First-principles data

## Pt3RhCu2Al6 (space group I4mm)
r²SCAN+SOC results
volume: 14 Å³ per atom

## vanadium disulfide (space group R-3m)
rev-vdW-DF2 results
computed band gap: 0.0 eV

## Ba3Lu4O9 (space group R3), biaxial ε_∥ = -2.4%, (10-10) plane
GGA-PBEsol results
static dielectric constant: 24

## Sr6SSe3Te2 (space group C2/m)
r2SCAN meta-GGA results
hole mass (harmonic mean over directions): 0.469 m_e

## InBNP (space group Pmc21)
GGA-PBEsol results
lowest optical phonon at the zone centre (negative if imaginary): 71.48 cm⁻¹

## Cd2HgSeTeS (space group C2)
SevenNet-0+D3(BJ) (machine-learned potential) results
highest zone-centre vibration of the computed cell: 246.3 cm⁻¹
energy of mixing from Cd2HgSeTe2 and Cd2HgSeS2 in the Imm2 structure: 2.999 meV/atom

## ordered Zn0.5Cd0.5AlAsO (space group P21)
DFT-LDA results
formation energy: -1.1 eV per atom

## MgLuScIn (space group F-43m)
PET-OMAD-S (machine-learned potential) results
bulk modulus: 58 GPa

## YNi2Zn (space group R-3m)
BLYP results
volume: 18 Å³ per atom

## BaMgO2 (space group P4/nmm)
GGA-PBEsol results
volume: 15 Å³ per atom

## CuAu-type silver indium sulfide
r2SCAN meta-GGA results
density: 4.849 g/cm³
mean distance to the nearest neighbour: 2.504 Å
lattice constant a: 4.021 Å
lattice constant c: 6.074 Å
mean distance from the Ag site to its 4 nearest neighbours: 2.552 Å
experimental value: AgInS2 (chalcopyrite, I-42d): density 5 g/cm³ (X-ray)

## WTi3N4 (space group Pmm2)
MS2 results
remark: doubtful: it includes the strain energy of another functional's geometry
formation energy: -1.3 eV per atom

## L12 TaRh3 (space group Pm-3m), +2.25% shear strain between [110] and [001]
HSE06 hybrid DFT results
lowest optical phonon at the zone centre (negative if imaginary): 118.2 cm⁻¹

## AlRhF6 (space group R-3)
r2SCAN meta-GGA results
remark: doubtful
hole mass (harmonic mean over directions): 6.187 m_e

## Mg2Pd2Ga (space group Immm)
HISS results
lowest optical phonon at the zone centre (negative if imaginary): 71.64 cm⁻¹

## L12 Ag3In, ε_[111] = -1%, uniaxial
r2SCAN meta-GGA results
remark: doubtful: the k-mesh, or the interpolation on it, may be too coarse
energy relative to the unstrained cell: -0.014 meV/atom
uniaxial stress, positive in tension: -0.377 GPa